Computed values

| compound | space group | case | functional | remark | result | lab value |
|---|---|---|---|---|---|---|
| OS2Y2 | P2_1/c | - | DD-r²SCANH | - | calculated widest gap near the Fermi level 4.115 eV; calculated gap between filled and empty levels 4.115 eV | - |
| CoLaO3 | Pnma | - | r²SCAN | - | lattice constant a 5.355 Å; lattice constant b 7.599 Å; lattice constant c 5.422 Å; density 7.401 g/cm³; mean distance to the nearest neighbour 2.022 Å; shortest distance between two atoms 1.928 Å | CoLaO3 (R-3c): density = 7280 kg/m³ (298 K, from lattice constants) |
| Ca3Se4Sn | P4/mmm | (110)-oriented surface, 5.9 Å film | LDA | - | electron affinity 2.66 eV | - |
| Pt5Rh4Zn | P4/mmm | (101)-oriented surface, 10.8 Å film | BEEF-vdW | - | work function 5.07 eV | - |
| CaFe2Si2 | I4/mmm | (101)-oriented surface, 3.6 Å film | r²SCAN | - | surface energy 1.68 J/m2 | - |
| Pd2Si | P4/nmm | - | SevenNet-l3i5 (machine-learned potential) | - | bulk modulus 179 GPa | - |
| RuSc4Zn | P4/mmm | - | r²SCAN | - | volume 20.3 Å³/atom | - |
| FeGa4Ir2 | C2/m | - | HISS | - | density of states within about 0.4 eV of the Fermi level 0.227 states/eV per atom; spin polarisation near the Fermi level -24.90 %; largest spin moment on one atom 3.131 μB | - |
| Ge4Ni2Zr3 | C2/m | neutral vacant germanium site (3-fold site), 27-atom cell | LDA | - | density of states within about 0.4 eV of the Fermi level 0.556 states/eV per atom | - |
| A15 Mo3Pt | Pm-3n | platinum-site arsenic, 1 in 8 | LDA | doubtful: it includes the strain energy of another functional's geometry | substitution energy -0.05 eV | - |
| GaIn3Se2Te2 | Pm | - | rVV10 | - | energy of formation -0.37 eV/atom | - |
| LiO3Ru | R-3c | (11-20)-oriented surface, 5.1 Å film | MACE-MPA-0 (machine-learned potential) | - | surface energy 0.93 J/m2 | - |
| Ru6V5Zn | Cmmm | (010)-oriented surface, 12.6 Å film | GGA-PBEsol | - | density of states within about 0.2 eV of the Fermi level 0.905 states/eV per atom | - |
| SiSn | Fmmm | - | HSE06 | doubtful: it includes the strain energy of another functional's geometry | energy of formation 0.25 eV/atom | - |
| Ag3Sn | I4/mmm | neutral vacant silver site (site 1 of 2), 32-atom cell, Ag-rich | MACE-MPA-0 (machine-learned potential) | - | defect formation energy 0.39 eV | - |
| InNbO4 | P2/c | niobium-site molybdenum, 1 in 4 | BLYP | - | calculated widest gap near the Fermi level 2.374 eV; calculated gap between filled and empty levels 0.053 eV | - |
| GePdTi | P31m | titanium-site tantalum, 1 in 9 | r²SCAN | - | substitution energy 0.94 eV | - |
| Ru2CoAl2 | I4/mmm | (001) surface, 21.1 Å film | GGA-PBEsol | - | work function 3.30 eV | - |
| Al6Ni5Ru | Cmmm | (010)-oriented surface, 12.3 Å film | r²SCAN | - | work function 4.87 eV | - |
| CdHgS3Zn | P2_1 | (100)-oriented surface, 6.0 Å film | HSE06 | - | ionization energy 6.42 eV | - |
| Ba4Sr3Ca2 | C2/m | - | PET-MAD-S 1.6 (machine-learned potential) | - | lowest optical phonon at the zone centre (negative if imaginary) 36.86 cm⁻¹ | - |
| Cl3IPdRb2 | Amm2 | - | HSE06 | - | calculated band gap 2.42 eV | - |
| TaMoTe4 | Pmn21 | - | r²SCAN+SOC | - | density of states within about 0.4 eV of the Fermi level 0.398 states/eV per atom | - |
| CaCdMg2Se2Te2 | I4/mmm | - | GGA-PBEsol | - | mean electron mass 0.23 m_e | - |